Calculated properties

According to LDA, the Pt_Fe defect (site 4 of 4) in Fe7Co5Ni2 (P4/mmm) (7.14% Pt doping) has a density of states within about 0.4 eV of the Fermi level of 1.144 states/eV per atom, a spin polarisation near the Fermi level of -68.38 %, a net spin moment of the cell of 55.42 μB and a largest spin moment on one atom of 2.908 μB.
At the vdW-DF-cx level, the neutral Te_Nb defect in 2H-NbTe2 (24-atom simulation cell) shows a density of states within about 0.4 eV of the Fermi level of 0.647 states/eV per atom.
According to HSE12s, the K_Sr defect in SrMgPdZn (R3m) (1 of 13 replaced) has a density of states within about 0.4 eV of the Fermi level of 0.436 states/eV per atom.
At the HSE06 level, Nb substituting for U in UReB4 (Cmmm) (1 in 4) shows a density of states within about 0.4 eV of the Fermi level of 0.337 states/eV per atom.